Computed values

According to MS-B86bl, WIr2Ga (P4/mmm) (remark: doubtful: it includes the strain energy of another functional's geometry) has a ΔHf of -0.39 eV/atom. According to GGA-PBEsol, B8 AlAs has a ΔHf of -0.27 eV/atom. As measured, AlAs (F-43m) has a formation enthalpy of -116.3 kJ/mol, or -0.6027 eV/atom (298.15 K).